{"formula": "ordered In₀.₅Ga₁.₅O₃", "sg": "R3", "case": "biaxially strained by -1.6% in the (0001) plane", "xc": "r²SCAN", "calculated bandgap energy [eV]": 3.0, "observed": "In0.5Ga1.5O3 (alloy): band gap 4.55 eV (film)"}
{"formula": "ordered ZrGe₀.₅Si₀.₅O₄", "sg": "I-4", "xc": "HSE06@PBE", "calculated bandgap energy [eV]": 6.0}